A N dopant on an O site complexed with a Si dopant on a Ga site in InGaZnO4 (P2/m) (Ga and Zn ordered in rows, charge 0, on the O site with 2 Ga at 1.90 Å and 2 Zn at 1.99 to 2.34 Å, atom: O with 1 Si at 1.66 Å and 2 Zn at 2.03 to 2.05 Å, 1.7 Å from the defect) was studied in r²SCAN ΔSCF (remark: such values missed their lab check), where its O 1s XPS chemical shift vs. the equivalent site in the defect-free crystal equals 0.46 eV, its O 1s BE shift referenced to the mean over O sites in the pristine host equals 0.54 eV, its initial-state contribution to the O 1s core-level shift relative to the same site in the perfect crystal equals 0.14 eV and its ΔEB(O 1s) due to final-state effects (vs. the same site in the pristine host) equals 0.32 eV.